Simulation summary

| Formula | Case | Theory | Remark | Result |
|---|---|---|---|---|
| O_i in a-In-Ga-O (In:Ga = 2:1) | site with a peroxide configuration at q = 0, O–Ga and O–In bonds of 1.88 and 2.39 Å on one O and 1.90 and 2.23 Å on the other, respectively, E$_F$ at the CBM, referenced to ½O$_2$ | HISS | a learned potential made the glass; not checked against measurements, and a related check on crystals missed; a single hole may be bound too weakly; one site in one model; a lower form of another sort isn't counted | E$_f$ (q = -1) 0.30 eV |
| adsorbed CH$_3$C(CH)CH on Al/Ir-terminated IrAl(110) | - | optB88-vdW//rev-vdW-DF2 | the same calculation in rev-vdW-DF2 missed its lab check | formation energy with CH$_4$(g) and H$_2$(g) as reference states 3.55 eV |